First-principles data

Task: estimate the r2SCAN+rVV10 shifted to the HSE06 gap result for Ta2OCl8 (C2/m).
Answer: static refractive index n(0) 1.84, optical permittivity ε_opt 3.38, RI at 589 nm 1.90, birefringence Δn at long wavelengths 0.091, birefringence at a wavelength of 589 nm 0.117 and Abbe no. 19

Task: estimate the r2SCAN result for Sc2Zr3Zn3 (Immm).
Answer: optical reflectivity R at 450 nm 54 %, optical reflectivity R at 550 nm 56 %, optical reflectivity R at 633 nm 55 % and optical reflectivity R at 650 nm 54 %

Task: estimate the r2SCAN result for KTl3Mo2O8 (P-3m1).
Answer: energy above the hull (EAH) 0.0 meV/atom, atomisation energy per atom 4.76 eV atom⁻¹, crystallographic density Dx 5.98 g/cm3 and formation energy with SOC -1.789 eV atom⁻¹

Q: What does r2SCAN give for Cr₂MnPd₉ (P4/mmm, tetragonal)?
A: The chromium electric field gradient (Vzz) is 0.36 ×10²¹ V/m², the chromium electric field gradient (EFG) asymmetry parameter is 0.00, the Cr NQCC (absolute value) is 1.30 MHz, the position of the highest-frequency peak in the chromium NQR spectrum is 0.648 MHz, the manganese electric field gradient (Vzz) is 0.12 ×10²¹ V/m² and the manganese electric field gradient (EFG) asymmetry parameter is 0.00.

Q: What does r2SCAN+rVV10 give for La₂MgCBi (P4/mmm, tetragonal)?
A: The elastic constant C11 is 140 GPa, the elastic constant C12 is 28.6 GPa, the elastic constant C13 is 43.0 GPa, the elastic constant C33 is 124 GPa, the elastic constant C44 is 53.7 GPa and the elastic constant C66 is 29.5 GPa.

Task: estimate the r2SCAN result for CaTi3Bi4 (Fmmm).
Answer: Re(ε) at 633 nm 0.43 and imaginary permittivity ε″ at 633 nm 21

Q: What does r2SCAN give for CaReO₃ (Imm2, orthorhombic)?
A: The conduction-band density-of-states effective mass is 4.2 m_0, the 300 K effective density of conduction-band states NC is 2.2e+20 per cm³, the gap to the next-higher conduction band is 0.50 eV, the mh is 2.4 m_0, the effective hole mass for density of states calculations is 5.1 m_0 and the VB effective density of states at room temperature is 2.9e+20 per cm³.

Q: What does r2SCAN give for Ag₁₄GaSn (Amm2, orthorhombic)?
A: The mean net atomic charge of Ag from Bader analysis is -0.03 e, the mean net atomic charge of Ga from Bader analysis is 0.17 e and the mean net atomic charge of Sn from Bader analysis is 0.27 e.

Task: estimate the r2SCAN+rVV10 result for KNa₂PS₄ (I4̄2m, tetragonal).
Answer: conduction-band density-of-states effective mass 0.69 m_0, 300 K effective density of conduction-band states NC 1.4e+19 per cm³, gap to the next-higher conduction band 1.72 eV, mh 2.0 m_0, effective hole mass for density of states calculations 3.9 m_0 and VB effective density of states at room temperature 1.9e+20 per cm³

Task: estimate the r2SCAN+rVV10 result for C₂₈H₃₄CuN₄O₆ (P1̄, triclinic).
Answer: bulk elastic modulus 14 GPa

Task: estimate the r2SCAN+rVV10 result for Cs2TeI2Cl4 (I4/mmm).
Answer: conduction-band effective mass parallel to the ab plane 0.89 m_0 and c-axis electron effective mass 0.18 m_0

Q: What does r2SCAN give for VMoZn₄ (F4̄3m, cubic)?
A: The average Bader volume of V is 12.3 Å³, the average Bader volume of Mo is 18.3 Å³ and the average Bader volume of Zn is 13.2 Å³.

Q: What does r2SCAN give for CaPd3Bi (Imma)?
A: The DOS at the Fermi level is 0.33 per eV per atom.

Task: estimate the r2SCAN shifted to the HSE06 gap result for NaPbGaF₆ (P312, trigonal).
Answer: energy at which direct absorption first reaches 1 per micrometre 6.51 eV, computed absorption onset relative to the band gap 0.26 eV, energy at which direct absorption first reaches 10 per micrometre 6.74 eV, absorption coefficient at 589 nm from direct transitions 0.00 per μm and theoretical maximum power conversion efficiency of a 0.5 μm thick solar cell from direct absorption 0.0 %

Q: What does r2SCAN give for Ta₅Nb₄In₂ (C2/m, monoclinic)?
A: The ε″ (interband, 3 eV) is 16 and the ε″ (interband, 5 eV) is 14.

Q: What does r2SCAN give for LaGaGe₂ (P4/mmm, tetragonal)?
A: The electron occupation of the 4p subshell per gallium atom is 1.7, the EF-referenced center of mass of the occupied Ga 4p partial DOS is -3.33 eV, the electron occupation of the 4s subshell per germanium atom is 1.5, the EF-referenced center of mass of the occupied Ge 4s partial DOS is -7.92 eV, the electron occupation of the 4p subshell per germanium atom is 2.5 and the EF-referenced center of mass of the occupied Ge 4p partial DOS is -2.61 eV.

Task: estimate the r2SCAN result for Ti₂Mn₂CoRhGe₂ (P4̄m2, tetragonal).
Answer: bulk elastic modulus 222 GPa

Task: estimate the r2SCAN+U result for AlCrF6 (P-31c).
Answer: enthalpy of formation -3.44 eV atom⁻¹

Task: estimate the r2SCAN+U result for AcMo(PO₄)₂ (P3̄, trigonal).
Answer: electron effective mass m* 8.00 m_0

Task: estimate the r2SCAN+rVV10 result for RbCuPu₂Se₄ (Cmcm, orthorhombic).
Answer: electron effective mass me* along the a direction 2.8 m_0, c-axis electron effective mass 12 m_0 and effective mass of electrons along the crystallographic b axis 36 m_0

Q: What does r2SCAN give for Ca₃Y₃ScS₈ (R3̄m, rhombohedral)?
A: The average Bader volume of Ca is 13.2 Å³, the average Bader volume of Y is 14.9 Å³, the average Bader volume of Sc is 10.5 Å³ and the average Bader volume of S is 31.0 Å³.

Task: estimate the r2SCAN+rVV10 result for La6AuS5 (C2/m).
Answer: average Bader volume of La 22.7 Å³, average Bader volume of Au 35.5 Å³ and average Bader volume of S 28.2 Å³

Q: What does r2SCAN+rVV10 give for Rb₃Au₃As₂ (R3̄m, rhombohedral)?
A: The enthalpy of formation is -0.55 eV atom⁻¹.

Q: What does r2SCAN give for TmMgSn (I4/mmm, tetragonal)?
A: The ρλ figure of merit along the worst transport axis is 54.9 ×10⁻¹⁶ Ω m².